{"compound": "half-Heusler MgLiSb", "method": "DFT-HSE06", "calculated minimum direct energy gap [eV]": 2.49, "mass per unit volume [g/cc]": 3.50, "decomposition energy (negative if stable) [meV per atom]": -83}